DFT results

Sn2Sr2BaO7 (No. 136), carriers: electrons by HSE06 => electron mass in HSE06, in the lightest direction 0.32 mₑ, electron mass in HSE06, in the heaviest direction 0.59 mₑ, assured density-of-states mass of the electrons in HSE06 0.38 mₑ, complexity factor of the electrons in HSE06 1, assured complexity factor of the electrons in HSE06 1, least vertical distance from the electrons' band to the next, near its edge, in HSE06 0.11 eV
Hf3In4O12 (No. 2), carriers: electrons by HSE06 => electron mass in HSE06, in the lightest direction 0.33 mₑ, electron mass in HSE06, in the heaviest direction 0.39 mₑ, assured density-of-states mass of the electrons in HSE06 0.35 mₑ, complexity factor of the electrons in HSE06 1, assured complexity factor of the electrons in HSE06 1, least vertical distance from the electrons' band to the next, near its edge, in HSE06 2.22 eV